First-principles data

* KBaPtBi in Ama2, No. 40: r²SCAN+rVV10 crystallographic density D$_x$ 7.10 g/cm^3, decomposition energy ΔE$_d$ (compound minus competing phases) 139 meV/atom, cohesive energy 3.59 eV/atom